Calculated properties

- CrCo2Ir [P4/mmm]: r2SCAN nearest-neighbour spacing d(Co–Co) 2.57 Å, nearest-neighbour Cr–Ir distance 2.57 Å
- Sr3P [R-3m]: r²SCAN+rVV10 L* (CIELAB colour) 59, CIELAB a* (+ red, − green) -5, CIELAB b* (+ yellow, − blue) 13, CIELAB chroma 14
- UAsSe4 [P2/m]: r²SCAN+rVV10 magnetic moment 0.0 μ_B/atom
- Y3Mg3Au2Al [P-62m]: r2SCAN Im ε_inter at ħω = 0.5 eV 56, Im ε_inter at ħω = 0.75 eV 42, Im ε_inter at ħω = 1 eV 30, Im ε_inter at ħω = 1.25 eV 30, Im ε_inter at ħω = 1.5 eV 29, Im ε_inter at ħω = 2 eV 18
- rozenite (FeSO4·4H2O): r²SCAN+U+rVV10 nearest-neighbour H–O distance 0.97 Å, nearest-neighbour S–O distance 1.47 Å, nearest-neighbour Fe–O distance 2.10 Å
- Y2ScAg6 [C2/m]: r2SCAN Im ε_inter at ħω = 3 eV 10, Im ε_inter at ħω = 5 eV 6.5
- Ba2Au3Ga4Bi [P-4m2]: r2SCAN computed bandgap energy 0.0 eV
- Cs2AgYF6 [Fm-3m]: r2SCAN m_e* (DOS) 0.54 m₀, electron effective density of states (Nc) at room temperature 1e+19 cm⁻³, spacing of the two lowest CBs 2.23 eV, hole effective mass 4.4 m₀, m_h* (DOS) 21 m₀, hole effective density of states (Nv) at room temperature 2.5e+21 cm⁻³